Computed values

We ran r2SCAN+rVV10//rev-vdW-DF2 on NH₃* + O* → NH₂* + OH* on Ru(0001) (remark: the same calculation in rev-vdW-DF2 missed its lab check) and found that its activation barrier from the separately adsorbed reactants is 1.22 eV.
We ran r2SCAN+rVV10//rev-vdW-DF2 on conversion of surface-bound cyclo[CCCHCH(O)CHCH] to cyclo[CCCCHCH(O)CH] by O adatoms, with OH* as co-product, on Mo(110) (remark: the same calculation in rev-vdW-DF2 missed its lab check) and found that its activation barrier from the separately adsorbed reactants is 2.20 eV.
When the reaction Ir(MeCp)* + O* → Ir* + cyclo[C(CH3)(O)CHCHCHCH]* on Ir(111) is calculated with optB88-vdW//rev-vdW-DF2 (remark: the same calculation in rev-vdW-DF2 missed its lab check; the saddle is only one stage's, and another may be higher; a much lower path may exist; DFT didn't follow the whole path), the activation barrier from the separately adsorbed reactants is 1.98 eV.